Simulation summary

optB88-vdW//rev-vdW-DF2 predicts that the reaction H2* → 2 H* on Rh(111) precovered with 3.0 PF3 per nm² (1.01 nm² cell) (remark: not checked against measurements; it may split as it lands) has a reaction energy E_rxn, non-interacting separate adsorbates of -0.49 eV.
optB88-vdW//rev-vdW-DF2 predicts that the surface reaction Ru(cyclo[CCH2CH2CHCHCH2CH2CH])(CO)3_ads → Ru(CO)3_ads + cyclo[CCH2CH2CHCHCH2CH2CH]_ads on Ru(0001) (remark: this method puts whole depositions too far uphill; a ligand is bound by another atom than usual) has a reaction energy E_rxn, non-interacting separate adsorbates of -0.30 eV.
optB88-vdW//rev-vdW-DF2 predicts that HCO* → CO* + H* on the Si-terminated TaSi2(10-12) surface (remark: not checked against measurements) has a reaction energy E_rxn, non-interacting separate adsorbates of -0.13 eV.
optB88-vdW//r2SCAN+rVV10 gives the reaction SiH3(NiPr2) → SiH2(NiPr2)* + H* (SiH3(NiPr2) = (diisopropylamino)silane) at a full inhibitor layer of butanethiol (bound by BuSH → C4H9S* + ½ H2; 5.9 per nm²), less one molecule per cell, on bare Mo(110) (1.54 nm² cell) (remark: not checked against measurements; other bonds change too) an adsorbed-product state energy with respect to the isolated reactants of -0.23 eV.
ωB97M-V//r2SCAN+rVV10 gives the reaction [C4H4N]* + HfCl4 → Cl* + [C4H4N]HfCl3 at a full inhibitor layer of pyrrole (bound by pyrrole + OH* → C4H4N* + H2O; 3.3 per nm²) on a-HfO2 with an OH site density of 6.7 sites/nm² (in-plane cell area 1.19 nm²) (remark: not checked against measurements; in the adsorbed product the ligand only bridges to the surface; one patch of a glass that a learned potential made; other bonds change too) an adsorbed-product state energy with respect to the isolated reactants of -1.11 eV.
HSE06-D3(BJ)//r2SCAN+rVV10 gives the reaction Cl* + H* → HCl(g) (recombinative desorption) at neighbouring atoms of two dimers in one row (Ge-Cl and Ge-H) on otherwise clean Ge(001)-2×1 with in-plane strain ε∥ = −3.0% (in-plane supercell area 2.41 nm²) (remark: not checked against measurements; a state with two lone dangling bonds may have a lower, spin-polarized form) a reaction energy to the separated products of 1.67 eV, an energy change of reaction up to the adsorbed products of 1.25 eV and an E_des (product) of 0.42 eV.
RPBE//r2SCAN+rVV10 gives the ligand transfer F* + BCl3 → Cl* + BFCl2, which hands Cl to a top Ga atom (originally bonded to 3 F and 2 O; already with 2 Cl in place of as many F) on (010) surface of fluorinated β-Ga2O3, 11.6 F atoms/nm² (1.37 nm² slab cell) (remark: not checked against measurements; the ligand ends on another atom; the surface is metastable, as it has a lower form) a reaction energy from the separated reactants to the separated products of -0.73 eV.
ωB97M-V//r2SCAN+rVV10 gives the reaction O-H* + HfCp(NMe2)3 → O-Hf(NMe2)3* + CpH (HfCp(NMe2)3 = (cyclopentadienyl)tris(dimethylamido)hafnium) on amorphous Si2N2O substrate exposing 1.7 NH2, 3.4 OH and 3.4 NH sites per square nanometer (in-plane cell area 1.18 nm²) (remark: not checked against measurements; its edge-sharing tetrahedra may be unusually reactive; one patch of a glass that a learned potential made; the gaseous product is hardly bound there; the slab has a lower form) an adsorbed-product state energy with respect to the isolated reactants of -0.56 eV.
r2SCAN+rVV10//rev-vdW-DF2 gives the reaction CH3NCH2* → CH2NCH2* + H* on N/Ti-terminated TiN(100) (remark: not checked against measurements) a reaction energy E_rxn, non-interacting separate adsorbates of 0.63 eV.
HSE06-D3(BJ)//r2SCAN+rVV10 gives the reaction BuCCH → C6H9* + H* (by C-H scission; BuCCH = 1-hexyne) on a-Al2O3 with an OH site density of 7.2 sites/nm² (in-plane cell area 1.11 nm²) (remark: not checked against measurements; one patch of a glass that a learned potential made; the slab has a lower form) an adsorbed-product state energy with respect to the isolated reactants of -0.24 eV.
RPBE//rev-vdW-DF2 gives the dissociation of adsorbed MoO(NH3)Cl2 into adsorbed MoO(NH3)Cl and Cl on Mo/N-terminated β-Mo2N(001) (remark: this method puts whole depositions too far uphill) a reaction energy E_rxn, non-interacting separate adsorbates of -0.31 eV.
r2SCAN+rVV10//rev-vdW-DF2 predicts that the reaction MoO2* → MoO* + O* on Si-terminated tetragonal MoSi2(112) precovered with 16.9 Si per nm² (1.24 nm² cell) (remark: this method puts whole depositions too far uphill; the surface itself rearranges; the layer rearranges into a lower form than its reference; the layer has a lower arrangement that the search missed) has a reaction energy E_rxn, non-interacting separate adsorbates of -0.13 eV.
rev-vdW-DF2 predicts that the loss of one H atom from adsorbed CF3C(O)CCOH to the Ir(211) surface, leaving CF3C(O)CCO* and H* (remark: not checked against measurements) has a reaction energy E_rxn, non-interacting separate adsorbates of -0.48 eV.
rev-vdW-DF2 predicts that CHNH* → HCN* + H* on the Si-terminated NbSi2(10-12) surface (remark: not checked against measurements) has a reaction energy E_rxn, non-interacting separate adsorbates of -0.29 eV.
rev-vdW-DF2 predicts that the surface reaction CH2CH_ads → CH2_ads + CH_ads on Al3Ta(110), Al termination (remark: not checked against measurements) has a reaction energy E_rxn, non-interacting separate adsorbates of 0.07 eV.
r2SCAN+rVV10//rev-vdW-DF2 gives SiHCl2* → SiHCl* + Cl* on the Si-terminated C54-TiSi2(111) surface (remark: not checked against measurements) a reaction energy E_rxn, non-interacting separate adsorbates of -0.09 eV.
optB88-vdW//rev-vdW-DF2 predicts that the reaction Co(iPr-amd)2* → Co(CH3CH(CH3)NC(CH2)NCH(CH3)CH3)(iPr-amd)* + H* on Si-terminated CoSi2(111) (iPr-amd: N,N'-diisopropylacetamidinate) (remark: this method puts whole depositions too far uphill) has a reaction energy E_rxn, non-interacting separate adsorbates of -0.62 eV.
r2SCAN+rVV10 gives the reaction PH2* → PH* + H* (decomposition of an adsorbed fragment; the group's H moves to a surface Si atom that is three or more bonds from its site, and its P atom bonds to a surface Si atom that is bonded to its site) at neighbouring atoms of two dimers in one row (Si-PH2 and Si-H) on otherwise clean Si(001)-(2×1) surface (in-plane supercell area 2.36 nm²) (remark: not checked against measurements; a state with two lone dangling bonds may have a lower, spin-polarized form; the reference surface isn't in its lowest form) an energy of the products relative to the reactants of -1.15 eV.
rev-vdW-DF2 predicts that the elementary step SiH2I* → SiH2* + I* on the Si-terminated (210) surface of TiSi (cell with b < c < a) (remark: not checked against measurements) has a reaction energy E_rxn, non-interacting separate adsorbates of -0.07 eV.
r2SCAN+rVV10//rev-vdW-DF2 predicts that CNH(ads) → NH(ads) + C(ads) on Si-terminated Mo3Si(110) (remark: not checked against measurements) has a reaction energy E_rxn, non-interacting separate adsorbates of -0.01 eV.
optB88-vdW//r2SCAN+rVV10 gives the reaction PH3 → PH2* + H* (with the H going to the surface's O, opening one of the surface's Si-O bonds) on SiOCH model surface of methylated a-SiO2 (2.8 Si-CH3/nm², 1.4 OH/nm²) (in-plane cell area 1.45 nm²) (remark: not checked against measurements; one patch of a glass that a learned potential made; the slab may have a lower form) an adsorbed-product state energy with respect to the isolated reactants of 1.37 eV.
r2SCAN+rVV10 gives the reaction Hf(OtBu)4 → C16H35HfO4* + H* (by C-H scission; Hf(OtBu)4 = tetrakis(tert-butoxo)hafnium) at a full inhibitor layer of ethanol (bound by EtOH → C2H5O* + ½ H2; 4.7 per nm²) on bare Cu(111) (1.48 nm² cell) (remark: not checked against measurements; the inhibitors move aside, over an unknown barrier) an adsorbed-product state energy with respect to the isolated reactants of 0.28 eV.
optB88-vdW//r2SCAN+rVV10 gives the reaction Hf(NMe2)4 → Hf(NMe2)3* + NMe2* (Hf(NMe2)4 = tetrakis(dimethylamido)hafnium) at a full inhibitor layer of butanal (bound by butanal → C4H7O* + ½ H2; 4.0 per nm²) on bare W(110) surface (in-plane cell area 1.48 nm²) (remark: not checked against measurements; the inhibitors move aside, over an unknown barrier) an adsorbed-product state energy with respect to the isolated reactants of 0.23 eV.
rev-vdW-DF2 gives the reaction Ni(CH2CHCH2)* → Ni* + CH2CHCH2* on Si-terminated NiSi2(111) (remark: this method puts whole depositions too far uphill) a reaction energy E_rxn, non-interacting separate adsorbates of 0.27 eV.
optB88-vdW//rev-vdW-DF2 gives the reaction HCl* + O* → OH* + Cl* on Al-terminated RuAl(100) (remark: not checked against measurements) a reaction energy E_rxn, non-interacting separate adsorbates of -1.90 eV.
r2SCAN+rVV10//rev-vdW-DF2 predicts that CH3CCHC(CH3)O* + O* formation from acetylacetonate (acac*) on Co/Si-terminated CoSi(100) (acac: acetylacetonate) (remark: not checked against measurements; the slab's lower magnetic state isn't used) has a reaction energy E_rxn, non-interacting separate adsorbates of -0.11 eV.
r2SCAN+rVV10//rev-vdW-DF2 gives the reaction Al(Me-amd)(C2H5)* → Al(C2H5)* + Me-amd* on Al/Ni-terminated NiAl(110) (Me-amd: N,N'-dimethylacetamidinate) (remark: this method puts whole depositions too far uphill) a reaction energy E_rxn, non-interacting separate adsorbates of 0.40 eV.
rev-vdW-DF2 on r2SCAN+rVV10 geometries predicts that the reaction Si-C + HF → Si-F + H-C of one molecule with one Si-C bond in a-SiBCN (8 at.% H, Si28B24N54C8H10 supercell) (for one 1.82 Å bond between the attacked Si (bound to 3 N, 1 C) and the leaving C (bound to 1 B, 2 Si, at 106° and 133° to the bond), selected for a low-energy transition state) (remark: the same calculation in r2SCAN+rVV10 missed its lab check on reaction energies; the glass is a bond-switching model; other bonds change too; this glass's gap and easiest reactions may be those of defects; the attacked bond doesn't fully break; counted from a lower form of the glass) has a ΔE_r with respect to the isolated gas molecule and the empty glass host (exothermic if < 0) of -1.40 eV.
r2SCAN+rVV10 predicts that the reaction [CHO2]* + MoCl5 → Cl* + [CHO2]MoCl4 at a full inhibitor layer of HCOOH (bound by HCOOH + NH2* → CHO2* + NH3; 4.3 per nm²), less one molecule per cell, on amorphous Si3N4 film surface with NH2 and NH site densities of 4.3 and 4.3 nm⁻², respectively (in-plane cell area 1.16 nm²) (remark: not checked against measurements; its edge-sharing tetrahedra may be unusually reactive; one patch of a glass that a learned potential made; the slab has a lower form) has an adsorbed-product state energy with respect to the isolated reactants of -0.16 eV.
rev-vdW-DF2//r2SCAN+rVV10 predicts that the reaction AsH2* + H* → AsH* + H2(g) (elimination from an adsorbed fragment; the group's H leaves with the other site's H) at a threefold atom at the trench's edge and the dimer atom that it bears (Ga-AsH2 and As-H) on β2(2×4) reconstruction of otherwise bare GaAs(001) (in-plane supercell area 2.55 nm²) (remark: not checked against measurements) has a reaction energy to separated products at the most favourable site found of 0.47 eV.
optB88-vdW//rev-vdW-DF2 predicts that WOF4(ads) → WF4(ads) + O(ads) on Si-terminated tetragonal WSi2(112) (remark: this method puts whole depositions too far uphill; the surface itself rearranges) has a reaction energy E_rxn, non-interacting separate adsorbates of -0.54 eV.
r2SCAN+rVV10 predicts that the reaction Si-O + HCl → Si-Cl + H-O of one molecule with one Si-O bond in amorphous Si36O75H6 cell representing SiO2 with one OH per six silicon atoms (one bond selected for low E_TS, r = 1.61 Å, CN(attacked Si) = 4 O, CN(leaving O) = 2 Si, θ(Si–O–Si) = 140°) (remark: this method missed its lab check on reaction energies; the glass is a bond-switching model) has a ΔE_r with respect to the isolated gas molecule and the empty glass host (exothermic if < 0) of 0.33 eV.